First-principles data

[PBE0] Y8Sc23TcO48 (P2): crystallographic density Dx = 4.32 g/cm³, decomposition energy ΔEd (compound minus competing phases) = 51 meV atom⁻¹
[r2SCAN meta-GGA] MgIn2N2 (R-3m): enthalpy of formation = -0.35 eV atom⁻¹